amorphous SiO2, one Xe atom, at one cell's bottleneck, in a ring of 9 Si and 9 O atoms, centred 2.21 Å from the nearest atom of the undisturbed glass, closest contact Xe to O 2.81 Å / r²SCAN on r²SCAN+rVV10 geometries (remark: not checked against measurements; a learned potential made the glass) / barrier to permeation (highest point of the easiest path through the glass, relative to the free gas): 2.80 eV / barrier to diffusion (highest point of the easiest path through the glass, relative to the lowest site): 2.92 eV
amorphous organosilicate dielectric (SiCOH) averaging 0.67 methyl groups per silicon atom (simulated as Si<sub>27</sub>C<sub>18</sub>O<sub>45</sub>H<sub>54</sub>), one Kr atom, at one cell's bottleneck, centred 1.93 Å from the nearest atom of the undisturbed glass, closest contact Kr to H 2.76 Å / rev-vdW-DF2 on r²SCAN+rVV10 geometries (remark: not checked against measurements; the glass is a bond-switching model) / barrier to permeation (highest point of the easiest path through the glass, relative to the free gas): 0.12 eV / barrier to diffusion (highest point of the easiest path through the glass, relative to the lowest site): 0.36 eV